Calculated properties

- Sc3CoIn2 (P4/mmm), -1.2% biaxial strain in the (110) plane: DFT (PBEsol) lowest ω_opt(Γ) (< 0 if imaginary) 74.67 cm⁻¹